Simulation summary

crystal & space group & method & result \\
\hline
AgCsH$_{2}$ & I$\bar{4}$2d & r²SCAN & density-of-states mass of conduction electrons 0.25 m_0; effective DOS N$_{c}$ (T = 300 K) 3.1e+18 per cm³; splitting between the lowest and second-lowest conduction bands 1.07 eV; effective mass (holes) 1.9 m_0; m$_{dh}$* 4.6 m_0; effective density of states in the valence band at 300 K 2.5e+20 per cm³ \\
LiPm2OsO6 & P21/c & r²SCAN & density-of-states mass of conduction electrons 3.9 m_0; effective DOS N$_{c}$ (T = 300 K) 1.9e+20 per cm³; ΔE to next CB (same spin) 0.08 eV; effective mass (holes) 3.0 m_0; m$_{dh}$* 3.2 m_0; effective density of states in the valence band at 300 K 1.4e+20 per cm³ \\
FrGdZnTe3 & Cmcm & r²SCAN+rVV10 & density-of-states mass of conduction electrons 1.4 m_0; effective DOS N$_{c}$ (T = 300 K) 4.1e+19 per cm³; ΔE to next CB (same spin) 0.03 eV; effective mass (holes) 0.52 m_0; m$_{dh}$* 0.90 m_0; effective density of states in the valence band at 300 K 2.1e+19 per cm³ \\
PaNaCsBr$_{6}$ & P$\bar{3}$1c & r²SCAN+rVV10 & density-of-states mass of conduction electrons 15 m_0; effective DOS N$_{c}$ (T = 300 K) 1.4e+21 per cm³; ΔE to next CB (same spin) 0.00 eV; opposite-spin CB edge relative to the overall CB minimum 0.42 eV; m$_{dh}$* 21 m_0; effective density of states in the valence band at 300 K 2.5e+21 per cm³ \\
Dy(IO$_{3}$)$_{3}$ (dysprosium iodate) & P2$_{1}$/c & r²SCAN & density-of-states mass of conduction electrons 6.7 m_0; effective DOS N$_{c}$ (T = 300 K) 4.3e+20 per cm³; splitting between the lowest and second-lowest conduction bands 0.00 eV; effective mass (holes) 3.9 m_0; m$_{dh}$* 3.9 m_0; effective density of states in the valence band at 300 K 1.9e+20 per cm³ \\
Cd2AuGaTe4 & I-42m & r²SCAN+rVV10 & density-of-states mass of conduction electrons 0.051 m_0; effective DOS N$_{c}$ (T = 300 K) 2.9e+17 per cm³; splitting between the lowest and second-lowest conduction bands 1.76 eV; effective mass (holes) 0.45 m_0; m$_{dh}$* 0.56 m_0; effective density of states in the valence band at 300 K 1.1e+19 per cm³ \\
MnCs$_{3}$O$_{3}$ & P$\bar{1}$ & r²SCAN & density-of-states mass of conduction electrons 2.7 m_0; effective DOS N$_{c}$ (T = 300 K) 1.1e+20 per cm³; ΔE to next CB (same spin) 0.09 eV; effective mass (holes) 17 m_0; m$_{dh}$* 12 m_0; effective density of states in the valence band at 300 K 1e+21 per cm³ \\
6H-BaTcO3 & P63/mmc & r²SCAN & density-of-states mass of conduction electrons 2.6 m_0; effective DOS N$_{c}$ (T = 300 K) 1.1e+20 per cm³; ΔE to next CB (same spin) 0.05 eV; effective mass (holes) 4.0 m_0; m$_{dh}$* 8.4 m_0; effective density of states in the valence band at 300 K 6.1e+20 per cm³ \\
Cs2Li2SnBr6 & C2/m & r²SCAN+rVV10 & density-of-states mass of conduction electrons 1.5 m_0; effective DOS N$_{c}$ (T = 300 K) 4.7e+19 per cm³; splitting between the lowest and second-lowest conduction bands 0.42 eV; effective mass (holes) 1.6 m_0; m$_{dh}$* 2.9 m_0; effective density of states in the valence band at 300 K 1.3e+20 per cm³ \\
In$_{3}$AgAs$_{2}$S$_{2}$ & P$\bar{4}$m2 & r²SCAN+rVV10 & density-of-states mass of conduction electrons 0.041 m_0; effective DOS N$_{c}$ (T = 300 K) 2.1e+17 per cm³; splitting between the lowest and second-lowest conduction bands 1.72 eV; effective mass (holes) 0.62 m_0; m$_{dh}$* 1.3 m_0; effective density of states in the valence band at 300 K 3.7e+19 per cm³ \\
Rb3Pr2AcTe6 & C2/m & r²SCAN+rVV10 & density-of-states mass of conduction electrons 1.2 m_0; effective DOS N$_{c}$ (T = 300 K) 3.4e+19 per cm³; splitting between the lowest and second-lowest conduction bands 0.24 eV; effective mass (holes) 0.66 m_0; m$_{dh}$* 1.2 m_0; effective density of states in the valence band at 300 K 3.4e+19 per cm³ \\
Np$_{2}$MnNa$_{3}$Se$_{6}$ & C2/m & r²SCAN+rVV10 & density-of-states mass of conduction electrons 10 m_0; effective DOS N$_{c}$ (T = 300 K) 8.1e+20 per cm³; ΔE to next CB (same spin) 0.01 eV; opposite-spin CB edge relative to the overall CB minimum 0.81 eV; effective mass (holes) 2.6 m_0; m$_{dh}$* 2.9 m_0 \\
KAc$_{2}$NpO$_{8}$ & P2/m & r²SCAN & density-of-states mass of conduction electrons 12 m_0; effective DOS N$_{c}$ (T = 300 K) 9.8e+20 per cm³; splitting between the lowest and second-lowest conduction bands 0.65 eV; effective mass (holes) 8.3 m_0; m$_{dh}$* 8.8 m_0; effective density of states in the valence band at 300 K 6.6e+20 per cm³ \\
CeAgCsBr$_{6}$ & P$\bar{3}$1c & r²SCAN+rVV10 & density-of-states mass of conduction electrons 36 m_0; effective DOS N$_{c}$ (T = 300 K) 5.5e+21 per cm³; splitting between the lowest and second-lowest conduction bands 0.00 eV; effective mass (holes) 14 m_0; m$_{dh}$* 13 m_0; effective density of states in the valence band at 300 K 1.2e+21 per cm³ \\
CsKCuSb & Cmcm & r²SCAN+rVV10 & density-of-states mass of conduction electrons 0.60 m_0; effective DOS N$_{c}$ (T = 300 K) 1.2e+19 per cm³; splitting between the lowest and second-lowest conduction bands 0.63 eV; effective mass (holes) 0.80 m_0; m$_{dh}$* 0.77 m_0; effective density of states in the valence band at 300 K 1.7e+19 per cm³ \\
cubic perovskite ZnAgF$_{3}$ & - & r²SCAN & density-of-states mass of conduction electrons 0.44 m_0; effective DOS N$_{c}$ (T = 300 K) 7.3e+18 per cm³; effective mass (holes) 1.3 m_0; m$_{dh}$* 8.4 m_0; effective density of states in the valence band at 300 K 6.1e+20 per cm³; VB1–VB2 splitting 0.00 eV \\